Formula  Symmetry  Case  Functional  Remark  ΔE_B(Ti 2p) relative to the perfect crystal [eV]
anatase TiO2  I41/amd  Zn on Ti's site, charge 0, atom: Ti with 6 O at 1.78 to 2.04 Å, 3.2 Å from the defect  PBEsol ΔSCF on r2SCAN geometries  such values missed their lab check, which had only other elements; metastable, as the same atoms form a lower defect  -0.33
tetragonal strontium titanium oxide  I4/mcm  Tc_Ti, charge +3, atom: Ti with 6 O at 1.93 to 2.00 Å, 5.5 Å from the defect  HSE06 ΔSCF on r2SCAN geometries  such values missed their lab check, which had only other elements  0.10